* monoclinic hafnium(IV) oxide (P2₁/c, #14), v_O-N_O complex, at O sites with 4 Hf neighbors (average 2.20 Å) and 4 Hf neighbors (average 2.20 Å), spin moment 1 μB in the 0 charge state and 0 μB in the -1 charge state, with the 0 charge state in a metastable structure: DD-r2SCAN (remark: the host also self-traps holes; such values missed their lab check) vertical luminescence energy for valence-band hole capture, initial defect charge -1 3.51 eV, E_opt (vertical), hole photoionization to the valence band from charge 0 5.47 eV
* InAl₃As₄ (P4̄3m, #215), Cr_Al defect, ordered alloy, under the most favorable growth conditions for the defect, Δμ_Cr = -0.02 eV and Δμ_Al = -0.48 eV relative to the elemental phases: r2SCAN with HSE06 band edges (remark: not checked against measurements) formation energy (charge +1, Fermi level at VBM) 0.91 eV, formation energy (charge 0, Fermi level at VBM) 1.29 eV, formation energy (charge -1, Fermi level at VBM) 2.50 eV, formation energy (charge -2, Fermi level at VBM) 4.46 eV, formation energy ΔEf with the Fermi level at the center of the bandgap 1.29 eV
* HfO₂/SiO₂ bilayer on (001) silicon, O atom (bonded to 3 Hf at 2.04 to 2.10 Å; 2.5 Å from the defect's centre; 3.3 Å into the amorphous HfO2 from the SiO2/HfO2 interface nearest the channel's upper face) at an O vacancy (charge 0; 1.1 Å into the amorphous HfO2 from the SiO2/HfO2 interface nearest the channel's upper face) in a stack: r2SCAN ΔSCF on HSE06 geometries (remark: atoms' shifts narrowly missed their lab check; one small model of the interface; a final state kept from drawing electrons into an empty level; includes this model's interface dipole) O 1s XPS chemical shift from the mean line inside the amorphous SiO₂ on the top face of the channel in the defect-free stack -1.61 eV
* H loss from adsorbed HCHO to give HCO* and H* on Rh(111) after preadsorption of 1.9 C5H5 per nm², surface cell area 1.57 nm²: rev-vdW-DF2 (remark: this method missed its lab check on clean surfaces' barriers; any barrier to entering the layer is left out) transition-state energy referenced to the vapor-phase reactant -1.04 eV
* pentamolybdenum trisilicide (I4/mcm, #140), W₅Si₃-type, uniaxial tension along [001], other stress components relaxed: DFT-r2SCAN (remark: past the first instability in r2SCAN) elastic strain energy per atom under a tensile strain of 40% 786.4 meV/atom, elastic strain energy per atom under a tensile strain of 42.5% 843.2 meV/atom, elastic strain energy per atom under a tensile strain of 45% 899.0 meV/atom
* amorphous Ta2O5 between TiN(001) electrodes with 5.2 more O per nm², O atom (bonded to 1 Al at 1.79 Å and 1 Ta at 1.87 Å with an angle of 144°; bonded to the added Al; 2.0 Å into the amorphous Ta2O5 from the electrode's outer plane) at Al on Ti's site (0.3 Å outside the electrode's outer plane) in a stack: PBEsol ΔSCF on r2SCAN geometries (remark: atoms' shifts narrowly missed their lab check; one small model of the interface; the oxide's binding energies are probably too high) O 1s core-electron binding energy (CEBE) from the Fermi level, with one-line calibration to experiment 529.90 eV
* amorphous Ga₂O₃, O atom (bonded to 3 Ga; 3.17 Å from the defect) at an O vacancy holding two H (charge +2; as one H on metal and a hydroxyl; the missing O was bonded to 3 Ga; nearest metals Ga at 1.8 Å, Ga at 1.8 Å, Ga at 2.3 Å, Ga at 2.9 Å and Ga at 3.3 Å): DFT-r2SCAN (remark: such values missed their lab check; a learned potential made the glass) ¹⁷O quadrupolar coupling constant C_Q 5.61 MHz, electric-field-gradient (EFG) asymmetry η 0.33
* zinc-blende GaP (F-43m), Au on Ga's site, in the growth that favours it most, with chemical potentials relative to the elements of 0 eV for Au and -0.74 eV for Ga: r2SCAN with HSE06 band edges (remark: not checked against measurements) formation energy (charge 0, Fermi level at VBM) 1.79 eV, formation energy (charge -1, Fermi level at VBM) 2.49 eV, formation energy (charge -2, Fermi level at VBM) 3.73 eV, formation energy ΔEf with the Fermi level at the center of the bandgap 1.36 eV
* carborundum (P6₃mc, #186), 6H polytype, pure shear stress on the (101̄0) plane in the [1̄21̄0] direction: DFT-r2SCAN (remark: this method missed its lab check) ideal shear strength (ISS) taken as the first peak in true stress 38.2 GPa, normalized ideal shear strength τ_max/G 0.184
* α-cristobalite SiO2(101) with 4.9 single silanols per nm², band of the O-H stretch of OH bonded to Si (one mode per cell) at the reacting site before the step Hf-O-H* + HfCl4 → Hf-O-HfCl3* + HCl (earlier: HfCl4 binds at O-H and loses Cl as HCl, then H2O replaces the grafted group's Cl with OH, releasing HCl (three times)), 1.6 nm² cell: r2SCAN+rVV10 (remark: not checked against measurements) absolute IR intensity A per cell (E-field perpendicular to the surface) 7.2 km/mol
* cleavage of surface-bound AlF into adsorbed Al and F atoms on the Al-terminated (101̄1) facet of Ni₂Al₃: RPBE//rev-vdW-DF2 (remark: this method puts whole depositions too far uphill) reaction energy for separately adsorbed reactants and products -0.06 eV
* Rh(acac)(CO) + HF → RhH(acac)F(CO) (gas-phase oxidative addition), acac: acetylacetonate: transition-state theory with Eckart tunneling on ωB97M-V//ωB97X-D3(BJ) (remark: this method missed its lab check on rates; may be far slower at low pressure) base-10 logarithm of the high-pressure-limit probability of reaction per collision at 100 °C -6.5, base-10 logarithm of the high-pressure-limit probability of reaction per collision at 200 °C -6.0, base-10 logarithm of the high-pressure-limit probability of reaction per collision at 300 °C -5.7, base-10 logarithm of the high-pressure-limit probability of reaction per collision at 400 °C -5.4
* GaSe monolayer on a polar CuBiP₂Se₆ monolayer, cells: √3×√3 on 1×1, rotation: 30°, strained to fit: polar layer, its dipole: toward GaSe, its contact side: with Cu: optB86b-vdW (remark: not checked against measurements) VB edge position relative to E_vac on the upper side -5.630 eV, conduction band edge with respect to the vacuum level above the slab -4.443 eV
* Ir(CH₃C(O)CHC(CH₂)O)(C₂H₄)₂(ads) → Ir(C₂H₄)₂(ads) + CH₃C(O)CHC(CH₂)O(ads) on Ir(100): RPBE//rev-vdW-DF2 (remark: this method puts whole depositions too far uphill; a bond is so stretched that an adsorbate may be little more than its pieces) reaction energy for separately adsorbed reactants and products -0.58 eV
* a-TiO₂, reaction Ti-O + HBr → Ti-Br + H-O of one molecule with one Ti-O bond, at one 2.08 Å bond picked for a low transition state and for a low product, with the attacked Ti bonded to 5 O, and the leaving O to 2 Ti at an angle of 143° to the bond, in the product: r2SCAN+rVV10 (remark: a learned potential made the glass; other bonds change too; the molecule falls apart with no barrier; the attacked bond doesn't fully break) distance of the departing oxygen atom from the attacked titanium atom 2.29 Å, d(Ti–Br) between the attacked atom and the Br from the molecule 2.76 Å, d(Br_molecule–H_transferred) 3.24 Å, distance between the leaving-group oxygen and the transferring hydrogen 0.99 Å
* tetragonal strontium titanium trioxide (I4/mcm, #140), Tc_Ti defect, μ_tot(q = 0) = 3 μB, μ_tot(q = -1) = 2 μB: DFT-r2SCAN (remark: one charge would lose its carrier to a band; depends on the cell's size; may include a distortion of the host itself) mass-weighted displacement ΔQ between charge states 0 and -1 1.90 amu^½ Å, largest atom displacement on changing charge state, 0/-1 0.07 Å
* S-doped InSb (F-43m, 2.3×10²⁰ cm⁻³, 1.56% of Sb sites substituted), ordered neutral dopants, r2SCAN+rVV10 lattice parameters of the pristine host, spin-orbit coupling neglected: LAK on r2SCAN geometries (remark: the same calculation in HSE06 missed its lab check) ΔEBM (pristine host, rigid-band model, equal electron density) 0.809 eV, rigid-band conductivity effective mass of the pure host at the same free-electron density 0.165 m_e, unscreened plasma energy Ep for an equal density of conduction electrons in the frozen band structure of the undoped crystal 1.37 eV
* one F atom on a free-standing h-BN sheet, one layer thick, with a 21.8° tilt boundary of pentagonal and heptagonal rings containing B–B bonds, faces of the relaxed defect differ, and one is labelled the upper face: transition-state theory on RPBE-D3(0) on r2SCAN+rVV10 geometries (remark: not checked against measurements; bonds of the sheet break open; rough, by a factor of ten or more; no tunnelling) log₁₀ of the TST rate in s⁻¹ for crossing the sheet, starting where a guest arriving from above lands, 25 °C -46.9, log₁₀ of the TST rate in s⁻¹ for crossing the sheet, starting where a guest arriving from above lands, 400 °C -13.9
* one adsorbed Al atom at a B-type step (triangular microfacet) of Al(111) with an alternating Al–Zn step edge: RPBE (remark: the adatom is metastable, as it's lower once it enters or rearranges the surface; the added element's arrangement is assumed) adatom energy at the step bottom relative to the terrace -0.524 eV
* Ti₂AlN (P6₃/mmc, #194), F bound to the Ti vacancy, F adjacent to 1 Al and 2 Ti, including the cost of creating the vacancy, HF as F source with H₂ as by-product, elemental reservoir for the removed Ti: r2SCAN+rVV10 on rescaled r2SCAN geometries (remark: not checked against measurements) dissolution energy neglecting zero-point vibrations 2.85 eV, solution energy including r2SCAN zero-point energy 2.80 eV
* (Ca, Hf)-codoped w-AlN with Ca on 8.33% and Hf on 8.33% of cation sites, (0001) film with εxx = εyy = +2% in the film plane, one Al₄₀Ca₄Hf₄N₄₈ SQS supercell, all dipoles reversed together via the layered hexagonal structure: DFT-r2SCAN (remark: not checked against measurements) polarisation switching barrier 243.9 meV per formula unit, energy of the polarization-reversed state with respect to the starting state, for a fixed dopant arrangement 12.4 meV per formula unit, spontaneous polarisation along c, taken as half the switched charge 111.8 μC/cm²
* N loss from adsorbed N₂O to give NO* and N* on Mo(110) after preadsorption of 2.3 C5H5 per nm², surface cell area 1.75 nm²: optB88-vdW//rev-vdW-DF2 (remark: the same calculation in rev-vdW-DF2 missed its lab check on clean surfaces' barriers; the clean surface's cell may differ in width; the clean surface's value is doubtful) ΔΔE_TS (covered − clean, each vs. gas phase) -0.45 eV
* Al₀.₂₅Ga₀.₇₅N/Si₃N₄ heterostructure formed on the polar surfaces of Al₀.₂₅Ga₀.₇₅N, Si atom (bonded to 3 N at 1.71 to 1.75 Å; 1.8 Å from the defect's centre; 1.6 Å into the amorphous Si3N4 from the interface at the metal face (0001) of Al0.25Ga0.75N) at an N vacancy (charge +1; 1.2 Å into the amorphous Si3N4 from the interface at the metal face (0001) of Al0.25Ga0.75N) in a stack: r2SCAN ΔSCF on HSE06 geometries (remark: atoms' shifts narrowly missed their lab check; one small model of the interface; the frozen core made Si's shifts 12% too large in test molecules) Si 2p CLS vs. mean BE inside defect-free a-Si₃N₄ -0.07 eV
* scandium(III) nitride (Fm3̄m, #225), [100] tensile deformation with full transverse and shear relaxation: DFT-r2SCAN (remark: not checked against measurements; in r2SCAN an instability sets in before the peak) ε_eng at peak tensile stress 20 %
* an extra Ru atom in amorphous CaMgSi2O6, mean over cells' lowest sites: DFT-r2SCAN (remark: not checked against measurements; a learned potential made the glass) (+4/+3) thermodynamic transition level above the valence band edge 0.35 eV, (+3/+2) thermodynamic transition level above the valence band edge 1.41 eV, (+2/0) thermodynamic transition level above the valence band edge 2.81 eV, (0/−1) thermodynamic transition level above the valence band edge 3.25 eV
* reaction Sc(MeCp)3* → Sc(cyclo[C(CH2)CHCHCHCH])(MeCp)2* + H* on Sc/Si-terminated ScSi(010) (axes c < a < b): r2SCAN+rVV10//rev-vdW-DF2 (remark: this method puts whole depositions too far uphill; an adsorbed state has a lower form, perhaps behind a barrier; an adsorbate's ring lies on the surface, and has nearly left its metal) reaction energy for separately adsorbed reactants and products -1.12 eV
* breaking of the Sn-O bond by aqueous F⁻ in tin silicate modeled as the cluster Sn(OH)₃-OSi(OH)₃, 1 M etchant, 3 more waters treated explicitly, bond from the metal to the incoming group forms first: ωB97M-V/SMD//B3LYP-D4 (remark: this method missed its lab check; includes the metal's uptake of water; the metal may hold too few waters; forms with a further bridge, which can be much lower, were left out) complexation free energy at 25 °C (reactant complex minus separated reactants) -55.2 kJ/mol, relative Gibbs energy of TS2 (2 H transfers, 25 °C, separated reactants = 0) -38.5 kJ/mol
* cubic BN (F-43m) doped with Ge on 6.25% of the N sites (5.3×10²¹ cm⁻³), neutral impurities periodically arranged on sites of -43m symmetry, undoped crystal's r2SCAN cell dimensions, no spin-orbit interaction: DFT-r2SCAN (remark: not checked against measurements; another form is close in energy, and other methods may prefer it; its carriers are neither clearly free nor bound; the valence band edge is ill-defined) majority-spin VB edge shift (doped − undoped), lowest split level -0.769 eV, majority-spin spectral weight of the lowest VBM sublevel 59 %, doping-induced valence-band-edge shift ΔEv for the second-lowest split component (majority spin) 2.047 eV, spectral weight of the second-lowest-energy component of the split valence band maximum in the majority-spin channel 34 %
* Ag atom inserted into amorphous Zn₂SiO₄, defect charge +1, ensemble average over cells: DFT-r2SCAN (remark: not checked against measurements; a learned potential made the glass) Em for migration 10 Å away from the lowest-energy site 1.75 eV
* a-GaZnO (Ga:Zn = 2:1), O atom (bonded to 1 Ga and 2 Zn; 3.10 Å from the defect) at an O vacancy (charge +2; the missing O was bonded to 3 Ga; nearest metals Ga at 2.0 Å, Ga at 2.5 Å, Ga at 3.1 Å, Ga at 3.5 Å and Ga at 3.5 Å): DFT-r2SCAN (remark: not checked against measurements; a learned potential made the glass; without the cell's charged background, about 0.2 eV higher per unit of positive charge; with the core hole its sign may differ) initial-state ΔBE(O 1s) vs. the O mean in the defect-free film -0.59 eV, ΔEB(O 1s, initial state) with respect to the same site in the defect-free cell -0.06 eV
* aluminium nitride, Ta_Al defect, charge -1, spin 3/2, about Cs symmetry, nucleus: Al with 4 N at 1.85 to 1.91 Å, 5.25 Å from the atom with the most spin: DFT-HSE06 (remark: sensitive to the k-mesh; the sign means little, as η is near 1) e²qQ/h of ²⁷Al 2.75 MHz, EFG asymmetry (Vxx − Vyy)/Vzz 0.97
* monoclinic zirconium(IV) oxide, Ga_Zr-Cl_O complex, charge -1, spin 1/2, on the O site with 3 Zr at a mean 2.09 Å, about C1 symmetry, nucleus: Zr with 6 O at 2.12 to 2.29 Å and 1 Cl at 2.51 Å, with the most spin: DFT-HSE06 (remark: hardly checked against measurements for such a metal; this charge is never the stable one; the orbital term is left out, and may be large; the isotropic part lacks core polarization) b(⁹¹Zr) (axial hf coupling, A∥ = a + 2b) -11.2 MHz